Simulation summary

According to DFT (r2SCAN), Sc8GeTe3 in Pm has a Sc–Ge nearest-neighbor distance of 2.75 angstrom and a Sc–Te nearest-neighbor distance of 2.84 angstrom.

According to DFT (r2SCAN), Th3AuC in Cmcm has a Bader volume averaged over Th sites of 25.7 Å³, a Bader volume averaged over Au sites of 30.6 Å³ and a Bader volume averaged over C sites of 15.8 Å³.